DFT results

When hexagonal Zr3Nb2Ir3 in P63/mcm is calculated with r2SCAN, the EFG tensor eigenvalue Vzz for Ir is -3.04 ×10²¹ V/m², the asymmetry parameter of the electric field gradient at Ir is 0.88, the Ir NQCC (absolute value) is 59.9 MHz and the highest nuclear quadrupole resonance frequency of iridium is 33.6 MHz. When tetragonal Sr6AgZn in I4/mmm is calculated with r2SCAN, the DOS at EF is 0.60 per eV per atom and the Sommerfeld constant without mass enhancement is 11.28 mJ/(mol K²). We ran r2SCAN with HSE06 band edges on K replacing Cs in rhombohedral CsMgH3 in R-3m (site 3a at 0 0 0) (remark: further charges may be stable) and found that its E(0/2+) - E_VBM is 0.78 eV and its E_CBM - E(0/2+) is 2.89 eV. When trigonal GST147 is calculated with HSE06 with spin–orbit coupling, the Sa (undoped, 300 K) is 14 μV K⁻¹, the Sa (undoped, 600 K) is 32 μV K⁻¹, the Sa (undoped, 900 K) is 34 μV K⁻¹, the c-axis Seebeck coefficient αc (undoped, T = 300 K) is 150 μV K⁻¹ and the c-axis Seebeck coefficient αc (undoped, T = 600 K) is 294 μV K⁻¹. We ran HSE06 on Ni replacing vanadium in triclinic Bi4V2O11 in P-1 (remark: further charges may be stable) and found that its E(2+/3+) - E_VBM is 0.56 eV and its E_CBM - E(2+/3+) is 2.74 eV. We ran r2SCAN+rVV10 on MnInSn2S5 in P21 and found that its unsigned on-site spin magnetic moment (Mn, w/ SOC) is 3.51 μB. We ran r2SCAN with spin–orbit coupling on Zr6MnFe in Amm2 and found that its MAE/V is 0.041 MJ/m³ and its magnetic anisotropy energy (MAE) is 0.021 meV per magnetic atom. We ran r2SCAN on monoclinic ScAs3O9 in Cc and found that its Sc a-axis RMS displacement at 298 K is 0.083 angstrom, its RMS atomic displacement (Sc, b axis, 298 K) is 0.089 angstrom, its root mean square atomic displacement (Sc, ∥ c, 298 K) is 0.084 angstrom, its As a-axis RMS displacement at 298 K is 0.084 angstrom, its RMS atomic displacement (As, b axis, 298 K) is 0.085 angstrom and its root mean square atomic displacement (As, ∥ c, 298 K) is 0.086 angstrom. We ran r2SCAN+rVV10 and r2SCAN on monoclinic Ag2IF·H2O in P21 and found that its m_pol (holes) is 1.9 m_e. We ran r2SCAN on tetragonal BaLa2 in I4/mmm and found that its cohesive energy (E_coh) is 3.22 eV atom⁻¹, its DOS at EF is 1.12 per eV per atom, its Sommerfeld constant without mass enhancement is 7.92 mJ/(mol K²) and its volumetric mass density is 5.02 g/cm^3. We ran HSE06 on a Cu interstitial in tetragonal zinc(II) bromide in I41/acd and found that its E_CBM - E(1−/1+) is 0.92 eV. We ran r2SCAN on tetragonal MgHf2Co2Ir2Al in P-4m2 and found that its EFG tensor eigenvalue Vzz for Ir is 5.12 ×10²¹ V/m², its asymmetry parameter of the electric field gradient at Ir is 0.72, its Ir NQCC (absolute value) is 101 MHz and its highest nuclear quadrupole resonance frequency of iridium is 54.7 MHz. When the 193Ir Mössbauer resonance in tetragonal NbNiIrAl in I-4m2 is calculated with r2SCAN, the Ir quadrupole splitting is -1.10 mm/s, the EFG tensor eigenvalue Vzz for Ir is -7.15 ×10²¹ V/m² and the asymmetry parameter of the electric field gradient at Ir is 0.00. When SiO2 deposited on Si(100), rough model is calculated with r2SCAN with HSE06 band edges (remark: the glass was annealed by switching bonds; this method missed its lab check), the valence band offset of Si with respect to SiO2 is 3.48 eV and the Ec(SiO2) − Ev(Si) is 3.70 eV. We ran r2SCAN+rVV10 on a Bi2O2Te(112) (I4/mmm)/InN(10-10) (P63mc) stack and found that its interfacial dipole is 0.02 eV. We ran r2SCAN with spin–orbit coupling on Fe2IrZn in P4/mmm and found that its orbital moment of Ir for c-axis magnetisation is 0.109 μB, its orbital magnetic moment of iron with spins along the a axis is 0.090 μB and its orbital magnetic moment of iridium with spins along the a axis is 0.091 μB. When HfPt5 in Cmmm is calculated with r2SCAN, the EFG tensor eigenvalue Vzz for Hf is 5.33 ×10²¹ V/m², the asymmetry parameter of the electric field gradient at Hf is 0.67, the Hf NQCC (absolute value) is 434 MHz and the highest nuclear quadrupole resonance frequency of hafnium is 88.6 MHz. We ran r2SCAN with spin–orbit coupling on CoNiGa2 in P4/mmm and found that its MAE/V is 0.15 MJ/m³, its magnetic anisotropy energy (MAE) is 0.043 meV per magnetic atom, its μ₀H_K is 1.3 T, its hardness parameter κ is 1.48 and its theoretical maximum energy product is 17 kJ/m³. We ran r2SCAN on the 193Ir Mössbauer resonance in tetragonal Rh3Ir in I4/mmm and found that its Ir quadrupole splitting is -0.07 mm/s. When the 197Au Mössbauer spectrum of La2IrAu in R-3m is calculated with r2SCAN, the Au quadrupole splitting is 0.10 mm/s, the EFG tensor eigenvalue Vzz for Au is 0.95 ×10²¹ V/m² and the asymmetry parameter of the electric field gradient at Au is 0.00. We ran r2SCAN with spin–orbit coupling on tetragonal Ti5CrSb2 in I4/mcm and found that its MAE/V is -0.056 MJ/m³ and its magnetic anisotropy energy (MAE) is -0.050 meV per magnetic atom. When the 193Ir Mössbauer resonance in monoclinic Ce2RhIr in P21/m is calculated with r2SCAN, the Ir quadrupole splitting is -4.85 mm/s, the EFG tensor eigenvalue Vzz for Ir is -30.6 ×10²¹ V/m² and the asymmetry parameter of the electric field gradient at Ir is 0.40. We ran HSE06 with spin–orbit coupling on positive charge carriers (holes) in monoclinic CsAlF4·2H2O in C2/c (remark: The holes are so heavy that they may hop rather than move in bands, which the calculation assumes) and found that its maximum S²σ/τ at room temperature is 5.4 ×10¹⁰ W/(m K² s), its maximum S²σ/τ at 600 K is 5.7 ×10¹⁰ W/(m K² s) and its maximum S²σ/τ at 900 K is 5.6 ×10¹⁰ W/(m K² s). We ran r2SCAN on KAu4Sn2 in I-4c2 and found that its Au NQCC (absolute value) is 204 MHz and its highest nuclear quadrupole resonance frequency of gold is 113 MHz. When hexagonal Ca2IrZn3 in P63/mmc is calculated with r2SCAN, the Ir NQCC (absolute value) is 333 MHz and the highest nuclear quadrupole resonance frequency of iridium is 166 MHz. We ran r2SCAN on monoclinic KNa2HgF8 in P2/m and found that its magnetization M is 0.00 Bohr magnetons per atom. When NpN in Fm-3m is calculated with r2SCAN, the average Bader charge of Np is 1.74 e and the average Bader charge of N is -1.74 e. We ran r2SCAN on Zn2P2S7 in C2 and found that its Zn a-axis RMS displacement at 298 K is 0.118 angstrom, its RMS atomic displacement (Zn, b axis, 298 K) is 0.116 angstrom, its root mean square atomic displacement (Zn, ∥ c, 298 K) is 0.118 angstrom, its P a-axis RMS displacement at 298 K is 0.094 angstrom, its RMS atomic displacement (P, b axis, 298 K) is 0.098 angstrom and its root mean square atomic displacement (P, ∥ c, 298 K) is 0.092 angstrom. When monoclinic HgAl2GeI8 in C2/m is calculated with r2SCAN+rVV10, the asymmetry parameter of the electric field gradient at Ge is 0.12. We ran r2SCAN on α-CdSO4 in Pmn21 (at 300 K) and found that its lattice thermal conductivity along the a axis is 1.7 W/m-K, its lattice thermal conductivity κl in the b direction is 1.6 W/m-K and its lattice thermal conductivity κl in the c direction is 1.6 W/m-K. We ran r2SCAN+U on triclinic CuNi2IrO6 in P1 and found that its EFG tensor eigenvalue Vzz for Ir is -13.0 ×10²¹ V/m² and its asymmetry parameter of the electric field gradient at Ir is 0.53. We ran r2SCAN on the 197Au Mössbauer spectrum of YbAu3Al7 in R-3c and found that its Au quadrupole splitting is -0.97 mm/s and its EFG tensor eigenvalue Vzz for Au is -9.03 ×10²¹ V/m².